- Ca1 Cu4 Si4 Y1 in P4/mmm, (103) facet, terminated by 2 Cu, with 2 Si beneath: r²SCAN surface energy 1.32 J/m2
- Cu2 O5 Sr3 in Immm, (110) facet, terminated by half a plane of O, with Sr3Cu2O3 beneath: r²SCAN surface energy 0.99 J/m2
- B1 O9 Tb3 W1 in P6_3, (11-20) facet, Tb-terminated, with TbO2 beneath: r²SCAN surface energy 1.12 J/m2
- Ag1 As1 O5 Ti1 in C2/c, (100) facet, O-terminated, with O and AgTiOAs beneath: r²SCAN surface energy 0.52 J/m2
- Ag3 O4 P1 in P-43n, (100) facet, terminated by half a plane of Ag, with 2 O beneath: r²SCAN surface energy 0.52 J/m2
- Cu1 Y2 Zn2 in C2/m, (010) facet, Cu1 Y2 Zn2-terminated, with Cu1 Y2 Zn2 beneath: r²SCAN surface energy 1.34 J/m2
- Ag1 Ca4 Rh1 in C2/c, (010) facet, terminated by 2 Ca, with Ag beneath: r²SCAN surface energy 0.50 J/m2
- P1 S4 V1 in C2/m, (001) facet, terminated by 2 S, with S beneath: r²SCAN+rVV10 surface energy 0.14 J/m2